First-principles data

Task: estimate the r2SCAN result for N5 Nb4 Ta1 (space group P-6m2).
Answer: a 2.949 Å and cell length c 14.39 Å

Q: What does optB88-vdW give for a (11-20)-oriented surface of Ag1 Co1 (space group P-6m2) (5.3 Å thick film)?
A: The total magnetic moment per atom is 0.83 μB/atom.

Q: What does LDA give for a (100)-oriented surface of Cd2 Se4 Te1 Zn3 (space group Imm2) (8.5 Å thick film)?
A: The conduction band minimum below the vacuum level is 4.29 eV.

Q: What does PET-OMat-S (machine-learned potential) give for Al1 Ga3 In2 P6 (space group Pm)?
A: The B0 is 70 GPa.